First-principles data

Task: estimate the r²SCAN result for antiperovskite Mn3AgN (Pm-3m).
Answer: FM stabilisation energy against the most favourable competing order 12 meV per magnetic atom

Task: estimate the r²SCAN result for KNaCuAu3 (R3m).
Answer: cell volume per atom 20 Å³ per atom

Task: estimate the r²SCAN result for BaAg5 (P6/mmm).
Answer: formation energy from the elements -0.2 eV/atom

Q: What does r²SCAN give for Ni₃MnFe₂O₈ (R3m, No. 160)?
A: The formation energy from the elements is -1.5 eV/atom.